With r2SCAN, we obtain for Sc4In (space group I4/m, no. 87) a mean Bader atomic volume of scandium of 19.0 Å³ and a mean Bader atomic volume of indium of 39.6 Å³.
With r2SCAN, we obtain for TiPdP (space group Pnma, no. 62) a magnetization of 0.22 T and a DOS spin polarization at E_F of 9 %.
With r2SCAN, we obtain for Ti2MoIn (space group P4/mmm, no. 123) an Im ε_inter at ħω = 3 eV of 24 and an Im ε_inter at ħω = 5 eV of 12.
With r²SCAN+rVV10 shifted to the HSE06 gap, we obtain for LaAg5Te4 (space group Immm, no. 71) a refractive index at 589 nm for light polarized along a of 3.39, a n (E ∥ b, λ = 589 nm) of 4.02 and a c-axis refractive index at 589 nm of 3.46.